Simulation summary

At the DFT (r2SCAN) level, Y2IrSe (R-3m) shows a principal EFG component V_zz at the Ir site of 3.83 ×10²¹ V/m², an Ir-site field-gradient asymmetry parameter of 0.00, an unsigned quadrupole coupling constant (QCC) of Ir of 75.5 MHz and a highest nuclear quadrupole resonance frequency of iridium of 37.7 MHz.

At the DFT (r2SCAN) level, LaNiPtZn (R3m, No. 160) shows a principal EFG component V_zz at the Pt site of 29.3 ×10²¹ V/m² and a Pt-site field-gradient asymmetry parameter of 0.00.